DFT results

## Al₀.₂₅Ga₀.₇₅N with Si₃N₄ films on its polar faces, Al atom (bonded to 3 N at 1.86 to 1.90 Å and 1 Se at 2.38 Å; bonded to the added Se; 1.0 Å into the Al0.25Ga0.75N from the interface at the metal face (0001) of Al0.25Ga0.75N) at an N dangling bond (backed by two Si and one Al) with Se in place of the N (charge +2; 1.4 Å into the amorphous Si3N4 from the interface at the metal face (0001) of Al0.25Ga0.75N) in a stack
HSE06 results
remark: one small model of the interface; includes a wider rearrangement of the stack; its carriers may lie in a trap of the stack's own; a bond of the stack has broken
q_IAO(Al) in the ground state: 0.96 e

## all-amorphous Al₂O₃-on-In₃GaZn₂O₈ stack, Al atom (bonded to 4 O at 1.71 to 1.84 Å; 2.7 Å from the defect's centre; 0.2 Å into the amorphous In3GaZn2O8 from the interface) at an O vacancy (charge +2; 1.2 Å into the amorphous Al2O3 from the interface) in a stack
HSE06 results
remark: one small model of the interface; includes a wider rearrangement of the stack
q_IAO(Al) in the ground state: 1.34 e